Computed values

| Crystal | Symmetry | System | Method | Result |
|---|---|---|---|---|
| LiAl3 | I4/mmm | - | r²SCAN | E_form -0.07 eV/atom |
| monoclinic NaPb2SbTe4 | #8 | - | r²SCAN | electronic contribution to the dielectric constant 19.31 |
| cubic ScHfCuZn | #216 | - | PBEsol | average volume per atom 17.1 Å3/atom |
| orthorhombic Lu2NiSn6 | #65 | - | r²SCAN | density 8.79 g/cm³; energy relative to competing phases 95 meV atom⁻¹; energy of cohesion 3.95 eV/atom; DOS at the Fermi level 0.36 per eV per atom |
| rhombohedral CaMg2GaN3 | #160 | - | r²SCAN, of the electrons alone, at long wavelengths | index of refraction (n) 2.374; birefringence magnitude 0.009 |
| NaBi2InO6 | R3 | temperature: 300 | r²SCAN | largest eigenvalue of κ_lat (r2SCAN, phonon BTE, T = 300 K) 1.77 W m-1 K-1; isotropic average of the lattice thermal conductivity tensor at 300 K without isotopic disorder (phonon Boltzmann equation, r2SCAN meta-GGA) 1.67 W m-1 K-1; Γ_4ph/Γ_total of heat-carrying phonons at 300 K (r2SCAN, BTE) 10 %; cutoff MFP giving half of the total lattice thermal conductivity at 300 K by the BTE with the r2SCAN meta-GGA 34.5 nm |
| rhombohedral LiTaO2 | #160 | - | r²SCAN | hydrostatic charge constant (dh) 0.7 pC/N; lowest principal piezoelectric d coefficient (E ∥ polar axis) -0.3 pC/N; maximum shear piezoelectric coefficient 30.2 pC/N; highest piezoelectric coupling k² for thickness-shear vibration 14.9 % |
| orthorhombic BaY2Te4 | #62 | - | r²SCAN+rVV10 | theoretical band gap 1.09 eV |
| AuCu3-type YSn3 | Pm-3m | - | r²SCAN | hyperbolic window width ΔE 0.00 eV; L* value 88; minimum plasma energy over polarizations 7.66 eV |
| hexagonal NaReN2 | #187 | temperature: 300 | Boltzmann equation in PET-MAD (on a structure that the potential relaxed and DFT didn't) | orientationally averaged κph at T = 300 K from the BTE with MLIP force constants 71.20 W m-1 K-1; lattice contribution to the thermal conductivity at 300 K, maximum over all directions (Boltzmann transport, machine-learnt potential) 100.4 W m-1 K-1; LTC in the most thermally resistive direction at 300 K from the phonon Boltzmann equation with MLIP force constants 12.9 W m-1 K-1; ratio of κL along the most conductive direction to that along the least conductive at 300 K (Boltzmann transport, ML interatomic potential) 7.80; isotopically pure mean κL at 300 K (MLIP, BTE) 73.20 W m-1 K-1; phonon ⟨Γ/ω⟩ at 300 K (MLIP, BTE) 0.6 % |
| orthorhombic Ag2HgGeSe4 | #31 | - | r²SCAN+D4 | E_form -0.24 eV/atom |
| Nb2In7C | R-3m | wavelength: 633, thickness: 10 | PBEsol | mean absorption cross section per unit volume of a small sphere in water at wavelengths from 400 to 700 nm 7.9 μm² per μm³; mean absorption cross section per unit volume of a small sphere in water at wavelengths from 700 to 1350 nm 2.1 μm² per μm³; ⟨ε2^inter⟩ (λ = 800–2500 nm) 85.2 |
| orthorhombic Rb2P2S6 | #71 | - | r²SCAN+rVV10, averaged at 300 K | avg. mh* 1.17 m₀ |
| Mn3AuZn | I4mm | - | r²SCAN | charge-current spin polarization Pj (majority spin positive) 32 %; smallest unscreened plasma frequency for any polarisation direction 2.18 eV; maximum plasma frequency over all directions 5.08 eV; ρλ 15.4 10⁻¹⁶ Ω m²; product of bulk resistivity and mean free path along the most favourable axis 12.0 10⁻¹⁶ Ω m²; ρ × λ (worst-case axis) 34.6 10⁻¹⁶ Ω m² |
| monoclinic SrS4O13 | #15 | - | r²SCAN, of the electrons alone, at long wavelengths | birefringence magnitude 0.051; index of refraction (n) 1.505 |
| K2TaSbO6 | Imma | - | r²SCAN | density 5.41 g/cm³; energy relative to competing phases 27 meV atom⁻¹; energy of cohesion 5.25 eV/atom |